First-principles data

formula	symmetry	system	method	remark	result
In_3 on monolayer h-BN	-	no chemical reaction with the support	rev-vdW-DF2	the same calculation in r2SCAN+rVV10 missed its lab check	energy of the heaped or upright form less the flat-lying form 0.12 eV
NbN	P-6m2	dissolved Ru, rich limits set by the pure elements or spontaneous vacancies, ignoring other compounds	optB86b-vdW on r2SCAN geometries	the same calculation in r2SCAN missed its lab check; may not be converged with the cell's size; this route is in doubt	activation energy for N-vacancy-mediated diffusion at equilibrium under Nb-rich conditions, referenced to the most stable site 6.92 eV; activation energy for N-vacancy-mediated diffusion at equilibrium under N-rich conditions, referenced to the most stable site 14.93 eV
α-Al2O3	R-3c	interstitial He, in the lowest form on its migration path	HSE06	not checked against measurements	P_min (q = 0), lowest principal value of the elastic dipole tensor Pij (P > 0 for expansion) 4.5 eV; median of the three elastic dipole tensor eigenvalues for the defect with charge 0 (positive when the crystal tends to expand) 4.5 eV; maximum eigenvalue of the elastic dipole tensor Pij for q = 0 (positive = expansive) 5.5 eV
ZnInGaO₄	R3m	Si_In defect, modeled as ordered, q = +1 defects at 1E20/cm³, no phonon scattering by electrons or holes	PBEsol (partly with r2SCAN force constants) + T-matrix and Boltzmann transport	the same calculation in r2SCAN missed its lab check on dopants that give free carriers; the real, disordered material conducts heat much less well	average inverse relaxation time for phonon-defect scattering at 0.5 THz (mass term only) 0.0092 ns⁻¹; average inverse relaxation time for phonon-defect scattering at 1 THz (mass term only) 0.13 ns⁻¹; average inverse relaxation time for phonon-defect scattering at 1.5 THz (mass term only) 0.70 ns⁻¹; average inverse relaxation time for phonon-defect scattering at 2 THz (mass term only) 1.4 ns⁻¹; average inverse relaxation time for phonon-defect scattering at 3 THz (mass term only) 10 ns⁻¹; average inverse relaxation time for phonon-defect scattering at 4 THz (mass term only) 25 ns⁻¹
La₃Se₄	I-43d	structure optimized with r2SCAN	PBEsol	without dispersion, so weakly bound layers or chains may lie too far apart	G/A (ballistic) across (001) 0.273 ×10¹⁵ S/m²; G/A (ballistic) across (110) 0.284 ×10¹⁵ S/m²; G/A (ballistic) across (111) 0.298 ×10¹⁵ S/m²
step in which adsorbed CH₃C(C)C(C)CHCHCC and adsorbed O react to give adsorbed CH₂C(C)C(C)CHCHCC and adsorbed OH on Ru(0001)	-	-	r2SCAN+rVV10//rev-vdW-DF2	the same calculation in rev-vdW-DF2 missed its lab check	activation barrier with respect to the separately adsorbed reactants 1.35 eV
H-precovered Si₀.₇₅Ge₀.₂₅(001)-(2×1), reaction site excepted, under −1.0% epitaxial strain to match Si	-	reaction Si2H6(g) → SiH3* + SiH3* (dissociative adsorption) at the two atoms of one dimer (bare Ge and bare Ge), surface supercell of 2.36 nm²	HSE06-D3(BJ)//r2SCAN+rVV10 with a ωB97M-V cluster correction	not checked against measurements; one random arrangement of the alloy	adsorption energy before reaction (negative if bound) -0.54 eV; product energy referenced to the separated reactants -2.39 eV
free pair of neutral technetium and silver atoms	-	putative electronic ground state	scalar-relativistic r2SCAN	-	HOMO energy at 0.35 Å -4.14 eV; HOMO energy at 0.4 Å -4.82 eV; HOMO energy at 0.45 Å -4.22 eV; HOMO energy at 0.5 Å -4.35 eV; HOMO energy at 0.6 Å -4.61 eV; HOMO energy at 0.7 Å -3.72 eV
(CH₃)₃CN adlayer on the Si-terminated Mo₃Si (110) facet	-	A = 1.35 nm²	r2SCAN+rVV10//rev-vdW-DF2	not checked against measurements; the surface itself rearranges; a forced packing, past saturation	adsorbate formation energy, averaged over all adsorbates at 4.4/nm², with respect to CH₄(g), NH₃(g) and H₂(g) 3.38 eV; adsorbate formation energy, averaged over all adsorbates at 5.2/nm², with respect to CH₄(g), NH₃(g) and H₂(g) 4.11 eV
Au	Fm-3m	pure shear stress on the (001) plane in the [100] direction	r2SCAN	-	ΔV/V0 at shear strain γ = 7% 0.3 %; ΔV/V0 at shear strain γ = 10.5% 0.6 %
dried amorphous SiO2, with strained, exposed Si and 1.4 free OH per nm²	-	C atom (bonded to 3 H and C; one of 2 alike) of intact adsorbed acetylacetone (enol), coverage 0.69 per nm²	r2SCAN ΔSCF on r2SCAN+rVV10 geometries	not checked against measurements; one small patch, and a learned potential made the glass; the surface is metastable, as it has a lower form; at best metastable, as a reacted form is lower	ΔBE(C 1s) vs. C bonded to 3 H and C in Hacac(g) (heavy neighbor at 1.50 Å) 0.45 eV; initial-state part of the C 1s shift (relative to C bonded to 3 H and C in gaseous Hacac, 1.50 Å from its heavy neighbour) 1.19 eV; final-state (screening) part of the C 1s shift (relative to C bonded to 3 H and C in gaseous Hacac, 1.50 Å from its heavy neighbour) -0.74 eV
reaction of Co(tmeda)Cl₂* with Al(C₂H₅)₃* to form Co(tmeda)Cl* and Al(C₂H₅)₃Cl* on Al/Co-terminated CoAl(110)	-	tmeda: tetramethylethylenediamine	harmonic transition-state theory on optB88-vdW//rev-vdW-DF2	the same calculation in rev-vdW-DF2 missed its lab check on barriers; only an estimate, as no saddle converged	log10 of the forward rate constant in site⁻¹ s⁻¹ at 200 °C and unit coverages -0.1; log10 of the forward rate constant in site⁻¹ s⁻¹ at 300 °C and unit coverages 1.8; log10 of the forward rate constant in site⁻¹ s⁻¹ at 400 °C and unit coverages 3.1; log10 of the reverse rate coefficient in s⁻¹ per surface site at 300 °C, for unit coverages of the reacting species 0.3
H atom transfer from adsorbed CH₃N(CH₃)CH₂CHNCH₃ to the Si-terminated CoSi₂(111) surface, leaving CH₃N(CH₃)CH₂CNCH₃*	-	-	harmonic transition-state theory on r2SCAN+rVV10//rev-vdW-DF2	the same calculation in rev-vdW-DF2 missed its lab check on barriers	log10(k1/s⁻¹), forward step, T = 200 °C 10.2; log10(k1/s⁻¹), forward step, T = 300 °C 10.7; log10(k1/s⁻¹), forward step, T = 400 °C 11.1; log10 of the reverse rate coefficient in s⁻¹ per surface site at 300 °C, for unit coverages of the reacting species 7.3; base-10 logarithm of the reactive sticking coefficient at 300 °C 0.0
amorphous In-Ga-Zn oxide (In:Ga:Zn = 1:3:2)	-	H atom (of a hydroxyl; nearest O at 1.000 and 1.54 Å; its O has Zn at 2.00 Å (which has 4 O), Zn at 2.06 Å (4 O), In at 2.26 Å (5 O)) at interstitial H (charge +1; as a hydroxyl; nearest metals Zn at 2.5 Å, In at 2.5 Å, Ga at 2.5 Å, Zn at 2.6 Å and In at 2.7 Å)	LAK on r2SCAN geometries	such values missed their lab check, which had only other elements; a learned potential made the glass	NQCC C_Q for ²H 0.182 MHz; quadrupolar asymmetry parameter ηQ 0.07
gas-phase DEA pathway from CH₃CHF₂ to the fragment anion CH₃⁻ and its neutral counterpart CHF₂	-	parent molecule: 1,1-difluoroethane	PBE0-D3(BJ)//ωB97X-D3(BJ)	not checked against measurements	0 K thermochemical limit for the reaction 4.05 eV
gaseous Ga(CH2Ph)Cl2	-	name: (benzyl)dichlorogallium	ωB97M-V//ωB97X-D3(BJ)	-	C 2p contribution to the hole orbital after ionisation without geometry relaxation 88 %; Cl 3p contribution to the hole orbital after ionisation without geometry relaxation 4 %; RMS radius of the orbital vacated by vertical ionization 2.2 Å
Pt2Al3	P-3m1	jump of one host Pt atom into a neighboring Pt vacancy, 4.21 Å jump with fractional vector 1, 1, 0	PBEsol	not checked against measurements; the jump passes through an intermediate minimum	migration barrier 2.88 eV
defect complex of an oxygen vacancy and an added nitrogen atom near the a-Al₂O₃/a-InGaZnO₄ heterointerface	-	0.6 Å from interface 1 on the amorphous Al₂O₃ side	HSE06	one site in one model; a lower structure may be missing; a lower electronic state wasn't relaxed; includes a wider rearrangement of the stack; not checked against measurements	binding energy of N relative to a free N atom (positive if bound), Fermi level at the VBM of amorphous InGaZnO₄ 2.60 eV; energy released on binding a free N atom, with the Fermi level at mid-gap of amorphous InGaZnO₄ 1.29 eV
Li_i in amorphous In₂O₃	-	defect charge +1, ensemble average over cells	DD-PBE0 on r2SCAN geometries	not checked against measurements; a learned potential made the glass	energy barrier to migrate 10 Å from the most stable site 1.40 eV
hydroxylated bixbyite In₂O₃(111), with 3.4 bridging OH per nm², after replacing 3.4 OH per nm² by Br	-	removal of one surface atom as InBr3(g), cell area 1.78 nm²	RPBE//r2SCAN+rVV10	not checked against measurements; an upper bound	lowest removal energy found among the sites, with any ligands supplied by the surface 2.52 eV
gaseous hexafluoroacetylacetone (enol) (Hhfac)	-	O atom (bonded to H and C; donating an H bond to O), single molecule in vacuum	r2SCAN on r2SCAN+rVV10 geometries	-	Bader effective charge of oxygen in the ground state -1.20 e; Bader charge of O with the core hole (hole charge included) -0.72 e
Cl transfer from adsorbed Al(CH₃CH(CH₂)CH₃)3Cl to the Al-terminated Al₃Ti(110) surface to leave adsorbed Al(CH₃CH(CH₂)CH₃)3	-	-	optB88-vdW//rev-vdW-DF2	this method puts whole depositions too far uphill	ΔrE for separately adsorbed species 0.20 eV
hydrogenated amorphous carbon (a-C:H) with 36% H (modelled as C96H54)	-	reaction C=C + HF → C(F)-CH of one molecule with one C=C bond, at one 1.32 Å bond picked as typical, with the attacked C bonded to 3 C, and the double bond's other C to 3 C at angles of 116° and 126° to the bond	r2SCAN+rVV10	the glass is a bond-switching model	ZPE correction to the energy of the reactant complex (relative to the isolated molecule and pristine glass) 0.05 eV; zero-point energy correction to the transition-state energy relative to the free gas and the empty glass -0.01 eV; reaction-energy zero-point correction ΔZPE (free gas and pristine glass as reference) 0.15 eV
β-Si₃N₄(0001) covered with NH₂ (6.0 nm⁻²) and NH (6.0 nm⁻²)	-	band of the skeletal bend at C bonded to three C and Hf (mixed with the C-C stretch of CH3 bonded to C; skeletal bend at CH bonded to two C and Hf; the higher in wavenumber of 2 such; 4 modes per cell) at the reacting site after the step N-H* + Hf(MeCp)2Me(OMe) → N-Hf(MeCp)2(OMe)* + CH4, simulation cell of 1.5 nm²	PBEsol	not checked against measurements; the product may have lower forms; less sure, as it couples to atoms that were held	IR intensity per cell from the dynamic dipole normal to the surface 1.1 km/mol